DFT results

Cu (space group Fm-3m), cleavage along the (111) plane, interlayer spacing 2.06 Å at the cleavage plane by r2SCAN → traction at a rigid opening displacement of 0.15 Å 13.7 GPa, traction at a rigid opening displacement of 0.3 Å 20.2 GPa, traction at a rigid opening displacement of 0.45 Å 22.4 GPa, traction at a rigid opening displacement of 0.6 Å 21.8 GPa, traction at a rigid opening displacement of 0.8 Å 19.2 GPa, traction at a rigid opening displacement of 1.05 Å 15.2 GPa
Al (space group Fm-3m), cleavage along a (111) plane doped with Y at Al sites, yttrium sheet concentration 3.63/nm², equivalent to 1 in every 4 primitive planar cells, neutral supercell, split at an interlayer distance of 2.30 Å by r2SCAN → traction at a rigid opening displacement of 0.25 Å 9.73 GPa, traction at a rigid opening displacement of 0.45 Å 12.3 GPa, traction at a rigid opening displacement of 0.51 Å 12.4 GPa, traction at a rigid opening displacement of 0.65 Å 12.0 GPa, traction at a rigid opening displacement of 0.9 Å 10.2 GPa, traction at a rigid opening displacement of 1.4 Å 6.26 GPa
Co (space group P6_3/mmc), cleavage along a (0001) plane doped with Al at Co sites, aluminum sheet concentration 4.78/nm², equivalent to 1 in every 4 primitive planar cells, neutral supercell, split at an interlayer distance of 1.98 Å by PBEsol → traction at a rigid opening displacement of 0.25 Å 27.2 GPa, traction at a rigid opening displacement of 0.45 Å 33.9 GPa, traction at a rigid opening displacement of 0.54 Å 34.4 GPa, traction at a rigid opening displacement of 0.65 Å 33.7 GPa, traction at a rigid opening displacement of 0.9 Å 28.8 GPa, traction at a rigid opening displacement of 1.4 Å 16.7 GPa